First-principles data

At the DFT-r2SCAN level, Na2UO4 in Pbam shows a hole conductivity effective mass (directional harmonic mean) of 3.318 m_0.

At the vdW-DF3-opt1 level, ordered Mg0.25Cd0.75S0.25Se0.75 in P3m1 ((0001)-plane biaxial strain: -1.5%) shows a hole conductivity effective mass (directional harmonic mean) of 0.264 m_0.

According to DFT-PBEsol, MgSc2Se2Te2 in C2 (using the MgAl2Se2Te2 cell parameters) has a hole conductivity effective mass (directional harmonic mean) of 1.563 m_0.

According to MS0, Ag2Cr2O7 in C2/m has a hole conductivity effective mass (directional harmonic mean) of 1.375 m_0.

At the DFT (LDA) level, WMoTe4 in Amm2 shows a hole conductivity effective mass (directional harmonic mean) of 1.516 m_0.

According to DFT-r2SCAN, BaBi2Al2O7 in R32 (remark: doubtful) has a hole conductivity effective mass (directional harmonic mean) of 1.742 m_0.

According to DFT-r2SCAN, Na2TlAsO4 in I-42m has a hole conductivity effective mass (directional harmonic mean) of 1.254 m_0.

At the DFT-PBEsol level, ordered Cd0.125Mg0.875S0.75Se0.25 in P3m1 shows a hole conductivity effective mass (directional harmonic mean) of 0.725 m_0.

According to BEEF-vdW, monoclinic Ag2CO3 (+0.75% axial strain in the [100] direction) (remark: doubtful) has a hole conductivity effective mass (directional harmonic mean) of 1.270 m_0.

According to DFT-PBEsol, RbMgAgTe2 in Cmme (remark: doubtful) has a hole conductivity effective mass (directional harmonic mean) of 0.631 m_0.

According to r2SCAN+D4, C18H14O2Se2 in P-1 (+3% biaxial (001) strain at constant perpendicular cell length) (remark: doubtful) has a hole conductivity effective mass (directional harmonic mean) of 1.450 m_0.

At the mBEEF level, BiSeO in I4/mmm shows a hole conductivity effective mass (directional harmonic mean) of 0.657 m_0.

At the SOGGA level, SrZnGe2O6 in R-3 shows a hole conductivity effective mass (directional harmonic mean) of 2.138 m_0.

At the DFT-PBEsol level, LiCuZnHfS4 in P222 ([010] axis strained by +2%, remaining dimensions unchanged) shows a hole conductivity effective mass (directional harmonic mean) of 1.311 m_0, an E(ε) − E(0) of 1.670 meV per atom and a uniaxial normal stress (compression negative) of 1.449 GPa.

According to PBEsol+D3(BJ), Ba2SiO4 in P21/m ((100)-plane biaxial strain: -3.6%) (remark: doubtful) has a hole conductivity effective mass (directional harmonic mean) of 7.274 m_0.

According to DFT (LDA), HfSn4Se10 in P-3m1 has a hole conductivity effective mass (directional harmonic mean) of 0.241 m_0.

At the DFT-r2SCAN level, MgScAlTe4 in I-4 (+0.5% uniaxial strain along [110]) (remark: doubtful) shows a hole conductivity effective mass (directional harmonic mean) of 0.985 m_0.

According to r2SCAN+D3(BJ), C3H6N10O3 in P1 (at p = 6 GPa) has a hole conductivity effective mass (directional harmonic mean) of 1.772 m_0.

At the optB88-vdW level, HgCN2 in P21/c (at p = 8 GPa) shows a hole conductivity effective mass (directional harmonic mean) of 1.896 m_0.

At the DFT-r2SCAN level, Rb2SrCdP2 in P-4m2 (remark: doubtful) shows a hole conductivity effective mass (directional harmonic mean) of 1.150 m_0.

At the DFT-PBEsol level, Mg3Cd2HgTe6 in Cm shows a hole conductivity effective mass (directional harmonic mean) of 0.267 m_0.

According to DFT (LDA), CuPS3 in P42/mnm (at 1 GPa) has a hole conductivity effective mass (directional harmonic mean) of 1.165 m_0.

At the DFT-HSE06 level, Fr3KBr4 in Cmmm ([010] axis strained by +3%, remaining dimensions unchanged) (remark: doubtful) shows a hole conductivity effective mass (directional harmonic mean) of 1.409 m_0.

According to DFT-r2SCAN, AsOF in Cc ((100)-plane biaxial strain: +1%) has a hole conductivity effective mass (directional harmonic mean) of 1.701 m_0.

At the DFT-PBEsol level, Zn2GaBiO6 in R3 (remark: doubtful: the gap is so narrow that the bands may be inverted) shows a hole conductivity effective mass (directional harmonic mean) of 2.304 m_0.

At the SCAN level, SrPdO3 in P63/mmc shows a hole conductivity effective mass (directional harmonic mean) of 2.139 m_0.

At the rMS-RPBEl level, InVO4 in I41/a shows a hole conductivity effective mass (directional harmonic mean) of 1.856 m_0.

According to DFT (LDA), delafossite AgGaO2 in R-3m (-0.8% axial strain in the [0001] direction) (remark: doubtful) has a hole conductivity effective mass (directional harmonic mean) of 0.602 m_0.

At the HLE17 level, Cd5HgS3Te3 in Cm ((001)-plane biaxial strain: -1.6%) (remark: doubtful) shows a hole conductivity effective mass (directional harmonic mean) of 0.352 m_0.

At the DFT-r2SCAN level, ordered Ba0.5Ca0.5Mg2Bi2 in Cmme shows a hole conductivity effective mass (directional harmonic mean) of 0.273 m_0.

At the DFT-r2SCAN level, LaGaH4F2 in I4/mmm (remark: doubtful) shows a hole conductivity effective mass (directional harmonic mean) of 0.536 m_0.

At the DFT-r2SCAN level, ordered Cd0.25Mg0.75Se0.5Te0.5 in R3m shows a hole conductivity effective mass (directional harmonic mean) of 0.501 m_0.